DFT results

| Crystal | Space group | Case | Theory | Remark | Result |
|---|---|---|---|---|---|
| Si | Fd-3m, No. 227 | decohesion at a (111) layer of beryllium atoms substituting for silicon, 1.95 Be atoms/nm² (1 per 4 primitive surface cells), charge-neutral supercell, cleaved between atomic layers 2.36 Å apart | DFT (r2SCAN) | not checked against measurements; may depend on the slab's thickness; less certain, as the guest may lift the face's reconstruction | change in relaxed work of separation per Be atom (bulk-to-surface segregation energy, negative if embrittling) -1.80 eV; relative change in relaxed work of separation with respect to the pure crystal -18.6 %; relaxed work of separation W_sep (both surfaces combined) 2.47 J m-2 |
| Σ = 3 asymmetrical [1-10] tilt boundary (774)/(558) in b.c.c. tantalum | - | - | RPBE | the same calculation in r2SCAN missed its lab check; may depend on the cell's size | σGB (grain boundary energy) 1.221 J m-2 |
| gas-phase Nb(CH3)3Cl2 + SiH3 abstraction product complex before separation into Nb(CH3)3Cl and SiH3Cl | - | doublet spin state | PW6B95-D3(BJ)//ωB97X-D3(BJ) | not checked against measurements | H(298 K) − ΣH(free reactants, 298 K) -65.5 kJ mol⁻¹ |
| HfSiO4 | I41/amd, No. 141 | defect pair of a P-on-Si substitution and an interstitial H atom, ground-state structure at each charge state q | DD-r2SCAN | the pair may not be bound; not checked against measurements | P_min (q = +2, EF at VBM), lowest principal value of the elastic dipole tensor Pij (P > 0 for expansion) -1.8 eV; middle eigenvalue of the elastic dipole tensor, charge state +2, EF at the valence band maximum (positive for lattice expansion) -0.5 eV; largest principal value of the elastic dipole tensor in charge state +2 with the Fermi level at the VBM (positive for lattice expansion) 5.6 eV |
| free-standing (110) film of 10 cation layers cut from zinc blende (F-43m) ZnO | - | Miller indices referred to a 4.5 × 4.5 × 4.5 Å cell, clean surface | one-shot HSE06 on r2SCAN+rVV10 orbitals and geometries | not checked against measurements; the k-mesh can miss a band edge | ionization energy averaged over both surfaces 7.19 eV; electron affinity averaged over both surfaces 4.57 eV; calculated E_gap (counting any surface states) 2.62 eV |
| elementary step CNH2* + * → NH2* + C* on Ru(0001) | - | - | RPBE//rev-vdW-DF2 | not checked against measurements | reaction energy with each species adsorbed separately -0.03 eV |
| aqueous-phase scission of the silicon–oxygen bond in Si(OH)3-OSiF3 (a molecular model for SiO2) by HF | - | 3 extra explicit H2O, [etchant] = 1 M, associative alternative to the lowest pathway found | ωB97M-V/SMD//B3LYP-D4 | this method missed its lab check | Δ‡G at 25 °C (greatest increase from the reactants or any preceding local minimum) 46.1 kJ mol⁻¹ |
| amorphous multicomponent oxide with In, Ga and Zn cations in a mole ratio of 2:1:2 | - | O atom (bonded to 2 In, 1 Ga and 1 Zn; 3.98 Å from the defect) at interstitial H (charge -1; as H on metal; nearest metals In at 1.9 Å, In at 2.0 Å, Zn at 3.1 Å, Zn at 3.2 Å and In at 3.3 Å) | LAK on r2SCAN geometries | such values missed their lab check; a learned potential made the glass; the structure isn't a minimum in HSE06; usually not the lowest form at this charge | ¹⁷O quadrupolar coupling constant C_Q -1.45 MHz |
| Se-site N in free-standing 1T-HfSe2 single layer | - | - | hybrid DFT (HSE06) | a shallow level, mostly set by the cell's size; depends on the cell's size; such values missed their lab check | (0/-1) level relative to the valence band maximum 0.19 eV; (0/-1) level's depth below the conduction band minimum 1.17 eV; absolute (0/-1) transition level (vacuum level = 0) -5.95 eV |
| amorphous Al2O3 with 7.2 OH per nm² | - | reaction [C4H10N]* + MoO2Cl2 → Cl* + [C4H10N]MoO2Cl at a full inhibitor layer of butylamine (bound by BuNH2 + OH* → C4H10N* + H2O; 3.6 per nm²), 1.11 nm² cell, gas at 10 Pa | transition-state theory on ωB97M-V//r2SCAN+rVV10 | not checked against measurements; from a constrained structure, not a true saddle; one patch of a glass that a learned potential made; the slab has a lower form; with estimated vibrations | log10(k/s⁻¹) from the adsorbed state at 400 °C 1.9 |
| anatase TiO2 with 1 Ca for Ti and 2 F for O in 8 formula units | - | lowest arrangement found, stress-free, space group P-42m, the ideal anatase cell's axes a ≤ b | r2SCAN+rVV10 | not checked against measurements | cell parameter a 3.782 Å; cell parameter along the b axis 3.782 Å; length of lattice vector c 10.314 Å; cell volume divided by the number of formula units 36.89 Å3 |
| a vacancy of W beside O on Se's site in free-standing monolayer 2H-WSe2 | - | - | hybrid DFT (HSE06) | such sites, shapes and spins missed their lab check | shortest O–W interatomic distance at charge -1 1.93 Å; Bader charge on O (q = -1) -1.08 e; shortest O–W interatomic distance at charge -2 1.93 Å; Bader charge on O (q = -2) -1.07 e |